DFT results

## gaseous SCl3, name: sulfur trichloride
ωB97X-D3(BJ) results
shortest S-Cl distance (center to ligand): 1.991 Å
longest S-Cl distance (center to ligand): 2.154 Å
smallest Cl-S-Cl angle: 97 degrees
largest Cl-S-Cl angle: 144 degrees